Simulation summary

polar o-phase (Pca21) HfO2 (101) film with 8 layers of metal ions and vacuum on both sides, polar c axis, OH⁻ groups added to the positive face and H⁺ ions to the negative face, 2 of each per 36 Å² surface cell / LDA on r2SCAN+rVV10 geometries (remark: not checked against measurements; sensitive to the arrangement of H) / difference in vacuum energy level, positively poled face minus negatively poled face 0.00 eV
free-standing wurtzite (P6_3mc) AlN(0001) slab with 6 cation layers, 2×2 supercell, 2 OH⁻ adsorbed on the positive surface and as many H⁺ on the negative surface per 33 Å² cell / PBEsol on r2SCAN+rVV10 geometries (remark: not checked against measurements; unsure, as the film's gap is nearly or fully closed in r2SCAN+rVV10; sensitive to the arrangement of H) / difference in vacuum energy level, positively poled face minus negatively poled face -2.74 eV
polar o-phase (Pca21) Hf0.5Zr0.5O2 (001) film with 6 layers of metal ions and vacuum on both sides, polar axis along [001], Hf and Zr ordered in alternate layers, 1×2 supercell, OH⁻ and H⁺ adsorbed on the positive and negative faces respectively, 1 of each per 53 Å² / LDA on r2SCAN+rVV10 geometries (remark: not checked against measurements; sensitive to the arrangement of H) / difference in vacuum energy level, positively poled face minus negatively poled face 1.00 eV
polar o-phase (Pca21) ZrO2 (111) film with 5 layers of metal ions and vacuum on both sides, peroxide-type oxygen adsorption on both sides, 1 O per side per 46 Å² cell, polar c-axis / r2SCAN+rVV10 (remark: not checked against measurements; it may have no barrier to the lower form; only metastable) / difference in vacuum energy level, positively poled face minus negatively poled face -1.87 eV / change in ionization potential relative to the bare film (from the bulk VBM, averaged over both surfaces) 0.03 eV
free-standing wurtzite (P6_3mc) GaN(0001) slab with 10 cation layers, 2×2 supercell, 3 OH⁻ adsorbed on the positive surface and as many H⁺ on the negative surface per 35 Å² cell / r2SCAN on r2SCAN+rVV10 geometries (remark: not checked against measurements; sensitive to the arrangement of H) / difference in vacuum energy level, positively poled face minus negatively poled face 3.11 eV